Within DFT (PBE), intermetallic CoTi₂Al (space group R3m, No. 160) is found to have a mass density of 4.999 g/cm^3, an average nearest-neighbour interatomic distance of 2.581 Å, a lattice parameter a of 2.878 Å, a unit-cell parameter c of 25.23 Å and a ⟨d⟩ from the Ti site to its 12 NNs of 2.819 Å.
Within DFT (PBEsol), CsPbBr₃ (cesium lead bromide) (space group Amm2, No. 38) (remark: doubtful) is found to have a relative energy vs. the Pnma polymorph of 9.94 meV atom⁻¹.
Within DFT-LDA, W₄SSe₇ (space group Pm, No. 6) (shear strain of +1.2% between the [010] and [001] directions) is found to have a directional harmonic mean hole mass ⟨1/m_h*⟩⁻¹ of 0.824 m0.
PbMgS₂ (lead magnesium sulfide) (space group R3m, No. 160) (under 2 GPa pressure) was studied in DFT-LDA, where its volumetric strain equals -4.122 %.
Within DFT (PBE), Ti4CrC5 (space group R-3m) (-0.5% biaxial strain in the (0001) plane) is found to have an atomic volume of 9.7 A^3/atom.
Within DFT (PBEsol), BaPbZr2O6 (space group P4/mmm) is found to have an enthalpy of formation of -2.96 eV/atom.
Within r2SCAN meta-GGA, a two-dimensional structure of BN is found to have a min. optical phonon freq. at Γ (imag. as negative) of 829.0 1/cm.
Within GFN1-xTB (tight binding), In5PAs4 (space group Cm) is found to have a min. optical phonon freq. at Γ (imag. as negative) of 21.68 1/cm.
TiFe₆Ge₆ (titanium iron germanide) (space group P6/mmm, No. 191) was studied in DFT (PBEsol), where its total magnetic moment per atom equals 0.81 Bohr magnetons per atom.
Within PET-OMat-S (machine-learned potential), MgZnTe₂ (magnesium zinc telluride) (space group Cm, No. 8) (ordering with Cm symmetry, 54% of pairs unlike) is found to have an enthalpy of formation of -0.66 eV/atom.
Within B3PW91, Al₂GaAsSb₂ (space group P3m1, No. 156) is found to have a theoretical minimum direct band gap of 1.066 eV.
Zn₂HfPbO₆ (zinc hafnium lead oxide) (space group R3, No. 146) was studied in PBE0@PBE, where its theoretical minimum direct band gap equals 4.040 eV.